{"formula": "GdGaO3", "sg": "Pnma", "case": "(001) surface, ending in O over 2 O and Gd, from the bulk band edges", "xc": "HSE06 hybrid DFT", "conduction band minimum below the vacuum level [eV]": 1.22}
{"formula": "strontium tungsten oxide (Sr₃W₂O₉)", "sg": "C2/c", "case": "(001) surface, Sr-terminated, with 3 O beneath, from the bulk band edges", "xc": "r2SCAN meta-GGA", "conduction band minimum below the vacuum level [eV]": 2.24}
{"formula": "O₂Ti(B)", "case": "(001) surface, O-terminated, with O and Ti₂O beneath, from the bulk band edges", "xc": "r2SCAN meta-GGA", "conduction band minimum below the vacuum level [eV]": 4.28, "measured": "TiO2 (phase not stated): electron affinity 4.1 eV (from conduction band minimum versus vacuum)"}
{"formula": "barium calcium telluride (Ba₂CaTe₃)", "sg": "P3̄m1", "case": "(101̄2) surface, Ba₂CaTe₃-terminated, with Ba₂CaTe₃ beneath, from the bulk band edges", "xc": "HSE06 hybrid DFT", "conduction band minimum below the vacuum level [eV]": 2.58}